First-principles data

r2SCAN+D4 gives orthorhombic ScSbTe₃ (Pnma) a bulk elastic modulus of 25 GPa.
HSE06 hybrid DFT gives monoclinic Te₃Se (C2/m) a calculated energy gap of 0.00 eV.
r2SCAN meta-GGA gives the (210) face of orthorhombic manganese cobalt arsenide MnCoAs (Pnma) a surface formation energy of 1.14 J/m².
r2SCAN meta-GGA gives ZrTi3N4 (Cmmm) a G of 182 GPa and an E of 449 GPa.
G0W0 from r2SCAN predicts that tetragonal mercury beryllium selenide Hg₃BeSe₄ (I-42m) has an onset energy of fast electron-initiated impact ionization (G0W0) of 6.5 eV, an onset energy of fast impact ionization for holes (G0W0) of 3.8 eV, an electron lifetime τ(Ec + 15 eV) from G_0W_0 of 0.67 fs and a calculated G₀W₀ bandgap Eg entering the impact ionisation rates of 0.75 eV.
r2SCANh gives orthorhombic chromous orthosilicate (Fddd) a total magnetic moment per atom of 0.00 μB/atom.
r2SCAN meta-GGA predicts that Gd4Te7 (P-4m2) (remark: the magnetic order is undecided) has a largest site-resolved magnetic moment of 7.06 Bohr magnetons, a magnetization of 0.96 T, a Fermi-level spin polarization magnitude of 8 % and a magnetic energy difference ΔE = E_other − EFM (lowest-energy other order) of 1 meV per magnetic atom.
r2SCAN+rVV10 predicts that orthorhombic dysprosium gallium sulfide Dy₃GaS₆ (Cmc2₁) (remark: 4f moments left out) has a total magnetic moment per atom of 0.00 μB/atom.
r2SCAN meta-GGA gives tetragonal gallium iridium oxide Ga₂IrO₆ (P4₂/mnm) a mass per unit volume of 7.72 g/cm³, an energy relative to competing phases of 53 meV per atom, a crystal binding energy relative to isolated atoms of 4.75 eV/atom and a DOS at the Fermi level of 0.10 per eV per atom.
the relaxation of a second structure type (r2SCAN) predicts that tetragonal rhodium palladium phosphide RhPdP (P4/nmm) has a calculated Kohn–Sham gap change on transformation to the half-Heusler phase of 0.00 eV and a volume change on transformation to the half-Heusler structure of 0.9 %.
r2SCAN meta-GGA gives orthorhombic intermetallic Fe₄Co (Cmmm) a G of 92 GPa and an E of 237 GPa.
r2SCAN meta-GGA gives rhombohedral zirconium lead carbide Zr₄PbC₃ (R-3m) a calculated energy gap of 0.00 eV.